aluminum antimonide in F4̄3m, no. 216, Er replacing Al; HSE06 hybrid DFT; only stable charge state q 0.00 e
alpha-arsenic selenide, Te replacing Se, Wyckoff position 4e, coordinated by 2 As at 2.45 Å on average; r2SCAN+rVV10 with HSE06 band edges (remark: a further charge may be stable); only stable charge state q 0.00 e
rhombohedral Bi2Te3 in R-3m, Gd on Bi's site; DD-RSH-CAM (remark: this method missed its lab check); only stable charge state q 0.00 e
ordered In₀.₂₅Al₀.₇₅As in P4̄3m, no. 215, B replacing In, chemically ordered alloy; HSE06 hybrid DFT; only stable charge state q 0.00 e
BiSbTe₃ in P2/m, no. 10, S replacing Te, ordered-alloy host, defect on the 2n Wyckoff position with 1 Sb and 2 Bi neighbours (mean distance 3.04 Å); HSE06 hybrid DFT (remark: this method missed its lab check); only stable charge state q 0.00 e